Computed values

DFT (r2SCAN) run on La3Pt2Ge4 (space group C2/m), (010) surface, 8.7 Å film finished: density of states within about 0.2 eV of the Fermi level = 0.722 states/eV per atom